{"formula": "Cl1 Cr1 O3 Sr2", "sg": "P4/nmm", "xc": "r2SCAN+U", "me* [m_e]": 4.80}
{"formula": "C12H8Ag3N3O7", "sg": "P-1", "xc": "r2SCAN+rVV10", "Pugh's ductility index (B/G)": 2.56, "longitudinal sound velocity [km s⁻¹]": 3.72, "transverse elastic wave velocity vt [km s⁻¹]": 1.89, "Debye velocity [km s⁻¹]": 2.11, "Debye temp. [K]": 284, "κL,min [W/mK]": 0.85}
{"formula": "Sc1 Si1 Zn11", "sg": "C2/m", "xc": "DFT-r2SCAN", "average volume per atom [Å3/atom]": 15}
{"formula": "Li3 Mn1 O6 Ru1", "sg": "C2", "xc": "r2SCAN+U shifted to the HSE06 gap", "long-wavelength index of refraction": 2.36, "high-frequency dielectric constant": 5.57, "index of refraction at 589 nm": 2.54, "Δn (long-wavelength limit)": 0.280, "refractive-index anisotropy at 589 nm": 0.347, "Abbe's number": 8.7}
{"formula": "Co2SbBr8", "sg": "C2/m", "xc": "r2SCAN+U+rVV10 shifted to the HSE06 gap", "index of refraction at 589 nm for light polarized 15° from the c-axis": 1.71, "refractive index n along [010] at λ = 589 nm": 1.88, "n(589 nm) at 16° from the a axis": 2.36}
{"formula": "Y3Zr3Rh9Si2", "sg": "P-62m", "xc": "DFT-r2SCAN", "principal EFG component Vzz at the Y site [×10²¹ V/m²]": 2.19, "yttrium electric field gradient (EFG) asymmetry parameter": 0.66, "principal EFG component Vzz at the Zr site [×10²¹ V/m²]": -3.49, "zirconium electric field gradient (EFG) asymmetry parameter": 0.96, "abs(CQ) for Zr [MHz]": 14.8, "max. NQR freq. (Zr) [MHz]": 3.95}
{"formula": "B2 C3 Tb2", "sg": "Cmmm", "xc": "DFT-r2SCAN", "real permittivity ε′ at 633 nm": 3.2, "ε2 at 633 nm": 19}
{"formula": "Al2 S3", "sg": "C2/m", "xc": "DFT-r2SCAN", "average volume per atom [Å3/atom]": 19}